DFT results

PBE+D3(BJ) predicts that a neutral vacant Se site (Va_{Se}) (site 2 of 3) in ordered W0.5Mo0.5S0.5Se1.5 [P3m1] (calculated in a cell of 24 atoms) has an average outward movement of the atoms coordinating the defect site of -0.077 Å and a maximum change in position of a host atom of 0.097 Å.

HSE06 hybrid DFT predicts that an atomically thin sheet of BP (boron phosphide) [P63/mmc] (3 ML) has a conduction band minimum below the vacuum level of 4.91 eV.